Calculated properties

Task: estimate the scalar-relativistic r2SCAN result for the Be + Zn system (two neutral atoms in free space) (lowest-lying state found, unrestricted orbitals).
Answer: N↑ − N↓ at 1.4 Å separation 2, N↑ − N↓ at 1.5 Å separation 2, N↑ − N↓ at 1.6 Å separation 2 and N↑ − N↓ at 2.4 Å separation 0.00

Q: What does harmonic transition-state theory on r2SCAN+rVV10//rev-vdW-DF2 give for Rh(CH2CHCH2)3* + O* → Rh(CH2CHCH2)2* + CH2CHCH2O* on Rh(111) (remark: the same calculation in rev-vdW-DF2 missed its lab check on barriers; a lower path, on which other bonds change too, may exist; only an estimate, as no saddle converged; the slab's lower magnetic state isn't used)?
A: The common logarithm of the rate constant of the forward reaction in s⁻¹ per site, at 200 °C and unit coverages is 10.3, the common logarithm of the rate constant of the forward reaction in s⁻¹ per site, at 300 °C and unit coverages is 10.7, the common logarithm of the rate constant of the forward reaction in s⁻¹ per site, at 400 °C and unit coverages is 10.9 and the log10 of the backward rate constant in site⁻¹ s⁻¹ at 300 °C and unit coverages is -7.0.

Q: What does r2SCAN+rVV10 with PBEsol's Born charges and ε∞ give for rutile TiO2 with 2 Ti replaced by La and 1 oxygen vacancy in a supercell of 8 formula units (lowest in energy of the configurations sampled, zero-stress P1 structure, undistorted rutile axes a ≤ b, monodomain at 0 K with strain held fixed) (remark: this method missed its lab check; the rutile cell is probably only metastable; the rutile cell is partly reconstructed; undoped rutile TiO2 comes out much too soft)?
A: The min. principal dielectric constant (static) is 13.7, the middle principal value of the diagonalised static permittivity tensor is 25.6 and the largest principal zero-frequency dielectric constant is 32.0.

Task: estimate the scalar-relativistic r2SCAN result for an isolated pair of neutral Sr and Ta atoms (lowest electronic state found, spin-unrestricted).
Answer: ⟨S²⟩ value at R = 0.35 Å 3.76, ⟨S²⟩ value at R = 0.4 Å 0.76, ⟨S²⟩ value at R = 0.45 Å 0.76, ⟨S²⟩ value at R = 0.5 Å 0.78, ⟨S²⟩ value at R = 0.6 Å 0.76 and ⟨S²⟩ value at R = 0.7 Å 0.76

Task: estimate the ωB97M-V//ωB97X-D3(BJ) result for the gas-phase dissociative ionization e⁻ + SeOCl → SeO + Cl⁺ + 2 e⁻ (remark: not checked against measurements).
Answer: 0 K thermochemical limit for the reaction 15.27 eV

Task: estimate the rev-vdW-DF2 result for the reaction CoCp(CO)* → Co(CO)* + (Cp)* on Al/Co-terminated CoAl(110) (remark: DFT didn't follow the whole path).
Answer: Co-C bond length in the transition state (breaking bond) 3.09 Å, absolute value of the transition-state imaginary frequency, frozen slab 73 1/cm, net adsorbate charge at the transition state from Bader analysis -1.70 e and zero-point energy correction to the forward activation energy -0.11 eV

Q: What does LDA on r2SCAN+rVV10 geometries give for Si impurity replacing Hf at the 180° DW on (100) in the polar o-phase (Pca2_1) of Hf0.5Zr0.5O2 (with the tetragonal pattern reversed and the polar layers in register, cations ordered in planes that alternate along c, charge 0, defect at (0, 0, 0) of the non-polar parent's cell, one defect per 51 Å² of wall) (remark: not checked against measurements; the defect partly reverses its neighbours; the wall doesn't stay at some places; the wall slides freely from some places)?
A: The E_bind (defect–wall, positive when attractive) is 0.014 eV.

Q: What does r2SCAN + defect scattering theory give for scandium trialuminide [Pm-3m] (remark: not checked against measurements; this defect holds the excess only below a site fraction of about 1e-08 at 400 °C)?
A: The residual resistivity per at.% excess Sc in the dilute limit, with Al vacancies as the compensating defect is 44.8 μΩ·cm.

Q: What does ωB97M-V//ωB97X-D3(BJ) give for the gas-phase ion-pair formation e⁻ + AlCl(OiPr) → AlCl⁻ + OiPr⁺ (rearranged) + e⁻ (remark: not checked against measurements)?
A: The 0 K thermochemical limit for the reaction is 8.21 eV.

Q: What does HSE06 on r2SCAN geometries give for an O atom (neighbours Ga at 1.85 Å (which has 3 O), In at 2.17 Å (6 O), In at 2.22 Å (6 O); 3.18 Å from the defect) at an O vacancy (charge +1; the missing O was bonded to 2 In, 1 Ga and 1 Zn; nearest metals Ga at 1.8 Å, In at 2.2 Å, In at 2.6 Å, Zn at 2.7 Å and Ga at 3.7 Å) in amorphous indium gallium zinc oxide with an atomic ratio of In:Ga:Zn = 3:1:2 (remark: a learned potential made the glass; it may ionize in a larger cell; this form is never the stable one in HSE06)?
A: The Ns↑ − Ns↓ in the atom's PAW sphere is 0.006 electrons and the p-projected spin density integrated over the atomic PAW sphere is 0.049 electrons.

Task: estimate the r2SCAN+rVV10//rev-vdW-DF2 result for the elementary step HCOOH* + * → HCO* + OH* on Ru(10-15) (remark: the same calculation in rev-vdW-DF2 missed its lab check).
Answer: Ea from the adsorbed reactant 0.48 eV and transition-state energy referenced to the vapor-phase reactant -1.12 eV

Task: estimate the rev-vdW-DF2 result for the reaction Al(iPr-amd)(CH3)* → Al(iPr-amd)* + CH3* on Cu(111) (iPr-amd: N,N'-diisopropylacetamidinate).
Answer: Al-C bond length in the transition state (breaking bond) 2.93 Å, absolute value of the transition-state imaginary frequency, frozen slab 71 1/cm, net adsorbate charge at the transition state from Bader analysis 0.70 e and zero-point energy correction to the forward activation energy -0.02 eV